compound; symmetry; system; functional; result; experiment
Li12Mg6Ga; R-3; -; r²SCAN+rVV10; energy of formation 0.0 eV/atom; -
Ho3RuC4; Immm; -; DFT (r2SCAN); "density 9.85 g/cm³; energy above competing phases 34 meV/atom; states at Fermi level 0.39 per eV per atom"; -
Hf₅Sn₃; P6₃/mcm; (21-30) face; r²SCAN+rVV10; surface energy 1.9 J/m2; -
half-Heusler HfPdSn; -; -; AMSET without the carriers' screening of phonons (r²SCAN's bands fitted to HSE06's, with spin-orbit coupling); "mobility of holes at 600 K by AMSET 61 cm²/(V s); peak power factor with holes at 600 K by AMSET 75.8 μW/(cm K²); Seebeck coefficient with 10¹⁹ holes per cm³ at 600 K by AMSET 464 μV/K; peak figure of merit with holes at 600 K for an assumed lattice 1.77; mobility of holes at 600 K by AMSET along the second-best axis 61 cm²/(V s); rate at which polar phonons scatter holes in the pure crystal at 600 K 37.5 per ps"; -
Y₅Se₄S; R-3m; spin-orbit: if heavy; DFT (r2SCAN); "phonon-limited resistivity at 300 K along the best direction in r2SCAN, with any correction for spin-orbit coupling 45.28 μΩ cm; ratio of the highest to the lowest resistivity by direction in r2SCAN, with any correction for spin-orbit coupling 1.20; phonon-limited resistivity at 77 K by Ziman's formula in r2SCAN, with any correction for spin-orbit coupling 9.66 μΩ cm; rise of the phonon-limited resistivity with temperature at 300 K 0.347 % per K; Drude lifetime of the electrons at 300 K in r2SCAN, with any correction for spin-orbit coupling 4.0 fs; plasma energy in r2SCAN, with any correction for spin-orbit coupling 5.08 eV"; -
rocksalt titanium(IV) carbide; -; (1 0 0) face; DFT (r2SCAN); work function 4.6 eV; work function = 3.8 eV ((100) face)
Cu₂ZnSiSe₃S; P1; -; r²SCAN+rVV10; bulk modulus 78 GPa; -
BaBe₂P₂; I4/mmm; -; r²SCAN+rVV10; "density 4.02 g/cm³; energy above competing phases -175 meV/atom; cohesive energy 4.30 eV/atom"; -
D022 VNi3; I4/mmm; (001) surface, no spin; DFT (r2SCAN); surface energy 2.9 J/m2; -
AgIn₃As₂Se₂; P-4m2; -; QSGW; least direct gap by QSGW 0.64 eV; -
Sr₈PdN₄; R-3m; -; linear response in r²SCAN; electron-phonon coupling λ 0.14; -
Sr₂InNbO₆; P2₁/c; -; DFT (r2SCAN); "lattice thermal conductivity along a at 300 K by the Boltzmann equation in r2SCAN 3.64 W/(m K); lattice thermal conductivity along b at 300 K by the Boltzmann equation in r2SCAN 3.50 W/(m K); lattice thermal conductivity along c at 300 K by the Boltzmann equation in r2SCAN 3.67 W/(m K); free path beyond which half of the heat is carried at 300 K by the Boltzmann equation in r2SCAN 24.1 nm; mean lattice thermal conductivity with one isotope of each element at 300 K by the Boltzmann equation in r2SCAN 3.64 W/(m K); share of the heat-carrying phonons' scattering that is by four-phonon collisions at 300 K by the Boltzmann equation in r2SCAN 10.0 %"; -